Computed values

formula; space group; case; method; remark; result
bare Mo(110); -; "reaction Mo(PhEt)2 → C16H19Mo* + H* (by C-H scission; Mo(PhEt)2 = bis(ethylbenzene)molybdenum) at a full inhibitor layer of aniline (bound by aniline → C6H6N* + ½ H2; 2.6 per nm²), less one molecule per cell,, 1.54 nm² cell, gas at 10 Pa"; transition-state theory on r2SCAN+rVV10; "not checked against measurements; a spectator ligand has slipped on or left its metal; a structure isn't fully relaxed; with estimated vibrations"; "log10(net TOF / s⁻¹) at 150 °C, without competing reactions 4.2; log10(net TOF / s⁻¹) at 250 °C, without competing reactions 4.1; log10(net TOF / s⁻¹) at 350 °C, without competing reactions 4.1"
α-quartz SiO2; P3221; P on Si's site next to interstitial O, in its lowest form at each charge; DD-r2SCAN; not checked against measurements; "(0/-) thermodynamic transition level above the valence band edge 5.06 eV; ∂(ε(0/-1) − E_VBM)/∂P 79 meV/GPa; pressure coefficient of EC − ε(0/-1) 50 meV/GPa"
a-InGaZnO (In:Ga:Zn = 3:2:1); -; "O atom (bonded to 3 In and 1 Zn; 2.67 Å from the defect) at an O vacancy holding one H (charge +1; as H on metal; the missing O was bonded to 3 In and 1 Ga; nearest metals In at 1.9 Å, In at 2.2 Å, In at 2.6 Å, Ga at 2.7 Å and In at 3.8 Å)"; r2SCAN meta-GGA; "such values missed their lab check; a learned potential made the glass"; "nuclear quadrupole coupling constant C_Q of ¹⁷O 3.22 MHz; electric field gradient asymmetry parameter 0.14"
dissociation of adsorbed Ni(CH2CHCH2)2 into adsorbed Ni(CH2CHCH2)(CH2CCH2) and an adsorbed H atom on Ni-terminated δ-Ni2Si(100) (axes b < a < c); -; -; harmonic transition-state theory on RPBE//rev-vdW-DF2; -; "log10 of the forward rate constant in s⁻¹ at 200 °C 4.2; log10 of the forward rate constant in s⁻¹ at 300 °C 5.8; log10 of the forward rate constant in s⁻¹ at 400 °C 6.9; common logarithm of the rate constant of the back reaction in s⁻¹ per site, at 300 °C and unit coverages 5.8; log10 of the reactive sticking coefficient at 300 °C -2.2"
MgO; Fm-3m; Rh dopant on a Mg site, charge +1, no free-carrier scattering, 1e20 defects/cm³; HSE06 (partly with r2SCAN force constants) + T-matrix and Boltzmann transport; "the same calculation in r2SCAN missed its lab check on dopants that give free carriers; the defect's scattering is probably a little low"; "phonon thermal conductivity degradation (T = 300 K) 21 %; extra thermal resistivity at T = 300 K 5.0 m K/kW"
amorphous hydrogenated silicon carbonitride (a-SiCN:H) containing 39 at.% hydrogen (Si36N22C28H54 model); -; reaction Si-N + H2S → Si-SH + H-N of one molecule with one Si-N bond, at one 1.75 Å bond picked as typical, with the attacked Si bonded to 1 N and 3 C, and the leaving N to 3 Si at angles of 119° and 143° to the bond; transition-state theory on r2SCAN+rVV10; "not checked against measurements; the glass is a bond-switching model; no tunnelling or back reaction"; log10 of the pre-exponential factor in s⁻¹ at 900 °C, including the zero-point contribution 12.3
gas-phase dissociation n-C6H14 → CH3CH2CH2CH2CH2 + CH3; -; parent molecule: hexane; r2SCAN-D4//ωB97X-D3(BJ); not checked against measurements; energy required to break the bond at T = 0 K 3.40 eV
a-TiO2 slab with 4.1 surface OH per nm²; -; "tetrakis(dimethylamido)titanium adsorbed on a full inhibitor layer of acetic acid (bound by AcOH + OH* → C2H3O2* + H2O; 4.1 per nm²), less one molecule per cell,, 1.46 nm² cell"; transition-state theory on r2SCAN+rVV10; "not checked against measurements; one patch of a glass that a learned potential made; with estimated vibrations"; "activation energy for molecular desorption from the Arrhenius equation at 250 °C 0.71 eV; log10(A_des / s⁻¹) for molecular desorption at 250 °C 18.8; log10 of the rate coefficient for molecular desorption in s⁻¹ at 150 °C 10.4; log10 of the rate coefficient for molecular desorption in s⁻¹ at 250 °C 12.0"
Mn-doped Σ13 (320)[001] symmetric tilt GB in fcc Cu; -; 1.45 solute atoms per nm²; RPBE; the same calculation in r2SCAN missed its lab check; min. E_seg, E(most stable segregation site) − E(most stable site in bulk Cu) -0.28 eV
amorphous In-Ga-Zn oxide (In:Ga:Zn = 1:2:1); -; "Ga atom (neighbours O at 1.84, 1.89, 1.94, 2.04 and 2.04 Å; nearest metal Zn at 2.83 Å; 4.02 Å from the defect) at an O vacancy holding one H (charge 0; as H on metal; the missing O was bonded to 2 Ga and 1 Zn; nearest metals Ga at 1.6 Å, Zn at 2.1 Å, Ga at 2.3 Å, Ga at 3.1 Å and Zn at 3.1 Å)"; r2SCAN meta-GGA; "a learned potential made the glass; this form is never the stable one in HSE06"; "site-projected s spin magnetisation (PAW sphere) 0.001 electrons; p-electron spin moment of the atom within its PAW sphere 0.002 electrons; d component of the site-projected spin magnetisation (PAW sphere) 0.001 electrons"
reaction GeCl2(CO)⁺(g) → GeCl2⁺(g) + CO(g); -; -; ωB97M-V//ωB97X-D3(BJ); not checked against measurements; 0 K dissociation energy 0.68 eV
F_O in amorphous Ga-Zn oxide (Ga:Zn = 1:5); -; at an O site originally bonded to Ga at 1.87 Å, Zn at 2.02 Å, Zn at 2.03 Å, Zn at 2.12 Å; DD-PBE0; "a learned potential made the glass; not checked against measurements; one site in one model"; "ΔE for filling V_O with ½F2 (q = 0 → +1, EF = E_CBM, negative if favorable) -4.06 eV; ΔE for filling V_O with ½F2 (q = +2 → +1, EF = E_CBM, negative if favorable) -4.99 eV"
clean Si(001)-2×1 covered by a two-atomic-layer Ge overlayer; -; "reaction Ge2H6(g) → GeH3* + GeH3* (dissociative adsorption; the two halves go to facing atoms of two dimer rows) at whichever two nearby dimer atoms give the lowest path (bare Ge and bare Ge), 2.36 nm² cell"; transition-state theory on HSE06-D3(BJ)//r2SCAN+rVV10; r2SCAN+rVV10 missed its lab check on barriers; "base-10 logarithm of the rate constant (s⁻¹) at 800 °C, with the adsorbed state as the initial state 9.1; base-10 logarithm of the rate constant (s⁻¹) at 1000 °C, with the adsorbed state as the initial state 9.6"
β-Si3N4(0001) (6.0 NH2/nm², 6.0 NH/nm²); -; "surface N atom (bonded to 2 Si, and to Zn of the adsorbate; 1.4 Å below the adsorbate-free surface's top heavy atom) beside the adsorbed product of the step N-H* + ZnEt2 → N-ZnEt* + C2H6, coverage 0.67 per nm²"; PBEsol ΔSCF on r2SCAN+rVV10 geometries; "its lab check passed, but had no case like this; the product may have lower forms"; "N 1s XPS binding energy referred to the vacuum level of the surface before adsorption and calibrated to a single measured peak 399.96 eV; N 1s binding energy shift relative to the substrate peak -0.59 eV"
HfO2 (tetragonal, P42/nmc) with [Al] = 6.25% of cation sites, compensating [V_O] = 1.56% of O sites and the dopants filling consecutive cation planes normal to the FE-phase b axis one by one; -; stress-free, Hf30Al2O63 cell; r2SCAN+rVV10; -; "effective coordination number of Al 4.0; mean bond distance of Al to its bonded neighbours 1.797 Å; effective coordination number of Hf 6.5; mean bond distance of Hf to its bonded neighbours 2.128 Å; effective coordination number of O 3.1; mean bond distance of O to its bonded neighbours 2.097 Å"
a-InGaZnO4 (low density, 4.75 g/cc); -; "Ga atom (bonded to 4 O; 3.30 Å from the defect) at an O vacancy holding one H (charge -1; as H on metal; the missing O was bonded to 2 In and 1 Zn; nearest metals Zn at 1.8 Å, In at 2.3 Å, In at 2.3 Å, Ga at 3.2 Å and Ga at 3.7 Å)"; HSE06 on r2SCAN geometries; "such values missed their lab check; a learned potential made the glass; metals trap two of the electrons, and in HSE06 such forms are almost never as stable as charge +1"; C_Q (e²qQ/h) of ⁷¹Ga 27.5 MHz
Cd-doped, O-deficient tetragonal Hf0.5Zr0.5O2 (P42/nmc) with Cd on 3.12% of cation sites and compensating vacancies on 1.56% of O sites; -; stress-free, one quasi-random Zr16Hf15CdO63 cell; r2SCAN meta-GGA; the same calculation in r2SCAN+rVV10 missed its lab check; "direction-averaged clamped-strain static permittivity 67.1; minimum principal value of the static relative permittivity tensor at fixed strain 19.4; intermediate principal component of the static permittivity tensor (clamped) 83.8; largest principal static εr at constant strain 98.0"
polar orthorhombic (Pca21) HfO2 with Y on 12.5% of the cation sites and compensating vacancies on 3.12% of the O sites, with the dopants clustered on neighbouring sites; -; stress-free, Hf28Y4O62 cell; r2SCAN+rVV10; not checked against measurements; "bulk modulus (Voigt–Reuss–Hill average) 215 GPa; G_VRH 95 GPa"
zinc blende GaN with Zn on 4.17% of the cation sites and Si on 4.17% of the cation sites; -; stress-free, one quasi-random Ga44Zn2Si2N48 cell; HSE06 on r2SCAN+rVV10 geometries; not checked against measurements; total energy difference with respect to the wurtzite phase 23.5 meV per formula unit
cubic Sc2O3; Ia-3; oxygen divacancy, in its lowest form at each charge; r2SCAN meta-GGA; not checked against measurements; "Ω_rel for q = -1 with EF at the valence-band maximum 1.7 Å^3; ΔV_rel (q = -1, EF = EC) 0.4 Å^3"
P replacing W at the (211) twin in C11b-structured WSi2; -; one solute atom per 0.85 nm²; RPBE; "not checked against measurements; the solute relaxes over 1 Å off that site"; lowest segregation energy, referenced to a substitutional site in bulk WSi2 (negative values favour segregation) -2.18 eV
organosilicate glass (SiCOH) with two methyl groups to three Si (modelled as Si27C18O45H54); -; reaction Si-CH3 + CH3OH → Si-OCH3 + CH4 of one molecule with one Si-CH3 bond, at one 1.85 Å bond picked as typical, with the attacked Si bonded to 3 O and 1 C, and the leaving C to 3 H and 1 Si at angles of 111°, 111° and 111° to the bond; transition-state theory on r2SCAN+rVV10; "not checked against measurements; the glass is a bond-switching model; no tunnelling or back reaction"; "log10 of the pre-exponential factor in s⁻¹ at 25 °C, including the zero-point contribution 14.7; common logarithm of the rate constant in s⁻¹ at T = 400 °C, given a molecule neighboring the bond -3.1; base-10 logarithm of the per-bond reaction rate in s⁻¹ under equilibrium with the gas phase (p = 1 bar, T = 400 °C) -8.8; log10 of the pre-exponential factor in s⁻¹ at 400 °C, including the zero-point contribution 13.6; common logarithm of the rate constant in s⁻¹ at T = 900 °C, given a molecule neighboring the bond 3.7; base-10 logarithm of the per-bond reaction rate in s⁻¹ under equilibrium with the gas phase (p = 1 bar, T = 900 °C) -3.0"
bare W(110) slab; -; "Mo(CO)6 adsorbed on a full inhibitor layer of butyl(dimethylamino)dimethylsilane (bound by SiMe2(nBu)(NMe2) → SiC8H20N* + ½ H2; 2.0 per nm²), 1.48 nm² cell"; transition-state theory on rev-vdW-DF2//r2SCAN+rVV10; "not checked against measurements; it binds more strongly between the inhibitors; with estimated vibrations"; "activation energy for molecular desorption from the Arrhenius equation at 250 °C 0.37 eV; log10 of the rate coefficient for molecular desorption in s⁻¹ at 150 °C 12.0; log10 of the rate coefficient for molecular desorption in s⁻¹ at 250 °C 12.9"
a-InGaZnO (In:Ga:Zn = 1:1:2); -; "O atom (bonded to 1 In, 1 Ga and 2 Zn; 3.99 Å from the defect) at an O vacancy holding one H (charge +1; as H on metal; the missing O was bonded to 1 Ga and 2 Zn; nearest metals Zn at 1.7 Å, Zn at 1.8 Å, Ga at 2.6 Å, Zn at 3.1 Å and Ga at 3.2 Å)"; HSE06 on r2SCAN geometries; "such values missed their lab check; a learned potential made the glass"; nuclear quadrupole coupling constant C_Q of ¹⁷O 2.77 MHz
Si(110), with one H on each top Si atom; -; "etch step (*Si)(*SiH)SiF2 + HCl(g) → (*SiH)SiClF2 + *SiH (HCl breaking the Si-Si back bond; once the site has reacted with 1 HF), 1.25 nm² cell"; transition-state theory on HSE06-D3(BJ)//r2SCAN+rVV10 with a ωB97M-V cluster correction; r2SCAN+rVV10 missed its lab check on barriers; "log₁₀ of the barrier-crossing rate (s⁻¹ per free site) from the gas phase at 25 °C and 1 Torr -28.2; log₁₀ of the barrier-crossing rate (s⁻¹ per free site) from the gas phase at 250 °C and 1 Torr -14.9; log₁₀ of the barrier-crossing rate (s⁻¹ per free site) from the gas phase at 600 °C and 1 Torr -7.6; log10 of the forward rate constant (s⁻¹) at 25 °C, starting from the adsorbed reactant -22.2; log10 of the forward rate constant (s⁻¹) at 250 °C, starting from the adsorbed reactant -7.6"
gas-phase dissociative ionization e⁻ + HfCl3(OtBu) → HfCl3 + OtBu⁺ (rearranged) + 2 e⁻; -; -; r2SCAN-D4//ωB97X-D3(BJ); not checked against measurements; thermochemical onset at 0 K 11.29 eV
bare Ru(0001); -; "tricarbonyl(trimethylenemethane)ruthenium adsorbed on a full inhibitor layer of benzotriazole (bound by benzotriazole → C6H5N3*; 1.9 per nm²), less one molecule per cell,, 1.57 nm² cell"; transition-state theory on optB88-vdW//r2SCAN+rVV10; "not checked against measurements; with estimated vibrations"; "activation energy for molecular desorption from the Arrhenius equation at 250 °C 2.85 eV; log10 of the rate coefficient for molecular desorption in s⁻¹ at 150 °C -15.8; log10 of the rate coefficient for molecular desorption in s⁻¹ at 250 °C -9.2; log10 of the rate coefficient for molecular desorption in s⁻¹ at 350 °C -4.9"
unimolecular decomposition O2CH⁻ → O⁻ + HCO in vacuum; -; parent molecule: the neutral radical of the formato ligand; ωB97M-V//ωB97X-D3(BJ); not checked against measurements; 0 K dissociation energy 6.30 eV
polar o-HfO2 with 12.5% of the cations replaced by Al and 3.12% of the O sites left vacant as compensation; -; (111) film at 0% biaxial strain, one quasi-random Hf28Al4O62 cell; HSE06 on r2SCAN+rVV10 geometries; "not checked against measurements; a more distorted form of the stress-free polar phase is lower"; calculated Eg (counting any defect levels) 5.5 eV
[MoO2(OH)2(H2O)](aq) + C7H6O3(aq) = [MoO2(C7H5O3)(OH)(H2O)](aq) + H2O; -; ligand, in any protonation state: salicylate; r2SCAN-D4/SMD//B3LYP-D4 with 12 explicit outer waters; not checked against measurements, and ωB97M-V/SMD's mean absolute error on binding constants is 1.8 log units; decadic logarithm of Keq at 25 °C 6.0
a 6-atom Zn cluster on bare AlN(10-10); -; lowest form found, unreacted with the surface; HSE06+D3(BJ)//r2SCAN+rVV10; "the same calculation in r2SCAN+rVV10 missed its lab check; a larger cell may hold a lower, longer shape"; "cluster binding energy per atom vs. separated adatoms on the surface (positive = bound) 0.17 eV; mean adsorption energy per atom relative to free atoms (positive = exothermic) 1.21 eV; reaction energy for dissociation into adsorbed fragments of 4 and 2 atoms 0.97 eV"
zinc–lead neutral-atom pair in isolation; -; lowest electronic state found, relative to the separate atoms; scalar-relativistic ωB97M-V; "not checked against measurements; lacks spin-orbit coupling, which matters here"; "pair interaction energy at an interatomic distance of 1.1 Å 132.1 eV; pair interaction energy at an interatomic distance of 1.2 Å 83.93 eV; pair interaction energy at an interatomic distance of 1.3 Å 53.82 eV; pair interaction energy at an interatomic distance of 1.4 Å 34.80 eV; pair interaction energy at an interatomic distance of 1.5 Å 22.59 eV; pair interaction energy at an interatomic distance of 1.6 Å 14.65 eV"